r2SCAN meta-GGA gives RbIrTaO6 (space group #91) a formation energy per atom of -1.9 eV atom⁻¹.
r2SCAN meta-GGA gives Bi4GeO7Te (space group #26) a formation energy per atom of -1.3 eV atom⁻¹.
r2SCAN meta-GGA predicts that TiIr (space group #123) has a root-mean-square band velocity at EF of 4.78 10⁵ m/s, an ωp,a of 5.61 eV, a plasma frequency along the b axis of 5.61 eV and a plasma frequency along the c axis of 7.22 eV.
HSE06, of the electrons alone, at long wavelengths predicts that Pb2Bi2Ti4O13 (space group #44) has a linear birefringence of 0.136 and a RI of 2.509.
Boltzmann equation in PET-MAD, on a structure that the potential relaxed and DFT didn't predicts that YBe2VN4 (space group #121) (temperature: 300) has a mean relative phonon linewidth at 300 K (BTE, machine-learning potential) of 9.86 %.
r2SCAN+rVV10 gives Po2Te3 (space group #152) a net spin moment of 0.0 μB/atom.
r2SCAN's bands with HSE06's correction to the gap (with spin-orbit coupling) predicts that Cu2CdSiS4 (space group #121) (temperature: 600, doping: 21) has a theoretical band gap with SOC (negative for band overlap) of 2.27 eV.
r2SCAN meta-GGA predicts that Li2Y2MgHfZr3N8 (space group Cm) has a net spin moment of 0.0 μB/atom.
r2SCAN meta-GGA predicts that Y3Mg4In7Sn4N18 (space group #143) has a mean atomic volume of 15 A^3/atom.
r2SCAN meta-GGA predicts that YZrPd6 (space group Fm-3m) has a formation energy per atom of -0.9 eV atom⁻¹.
anisotropic Eliashberg theory in PBEsol predicts that V2Cr2SiB6 (space group #65) has a superconducting transition temperature from anisotropic Eliashberg theory of 0.0 K.
r2SCAN meta-GGA predicts that TlFeS2 (space group #12) has a mass density of 5.49 g/cm3, an E_hull (compound itself excluded from the hull) of -34 meV atom⁻¹ and a cohesive energy (E_coh) of 3.74 eV atom⁻¹. In experiments on TlFeS2 (raguinite), the density is 6.4 g/cm³.
r2SCAN+rVV10 predicts that Li2CaGe2Te4 (space group #166) has a theoretical band-gap energy of 1.8 eV.
r2SCAN+U predicts that Ni6PtO8 (space group #225) (temperature: 300) has a relative weight of four-phonon processes in the scattering of heat-conducting phonons at 300 K (r2SCAN+U Boltzmann transport) of 6.7 % and a r2SCAN+U BTE phonon MFP at 50% thermal conductivity accumulation at 300 K of 134.9 nm.
r2SCAN meta-GGA gives Ba2AgF8 (space group #71) a formation energy per atom of -2.7 eV atom⁻¹.
r2SCAN meta-GGA predicts that PbV4O12 (space group #60) has a mean atomic volume of 16 A^3/atom.